Calculated properties

r²SCAN gives Hf incorporated on the U sublattice in B₄ReU [Cmmm] (on 1 of 4 sublattice sites) a DOS within ~0.4 eV of EF of 0.545 states/eV per atom.